Computed values

At the r2SCAN level, Hf2V2C3 (C2/m) shows a Wulff shape elongation of 1.06, a flatness of the equilibrium crystal shape of 1.03, a fractional area of the dominant set of symmetry-equivalent faces on the Wulff polyhedron of 64 %, a surface energy weighted by Wulff facet area fractions of 2.229 J/m2, an energy of formation for a particle 5 nanometres in size of -0.599 eV atom⁻¹ and a sphericity (Wulff construction) of 0.84.

Experimentally, Mg2C (Fm-3m) has a density of 2.503 g/cm³ (cubic). At the r2SCANh level, Mg2C (Fm-3m) shows a calculated direct band gap of 2.50 eV, a calculated density of 2.54 g/cc and a formation energy with respect to competing phases of 161 meV/atom.

At the r2SCAN level, Pd6CuSn2 (C2/m) shows a B_0 of 162 GPa.

At the HSE06 level, RbBaP (Pnma) shows a net magnetic moment μ of 0.00 μB/atom.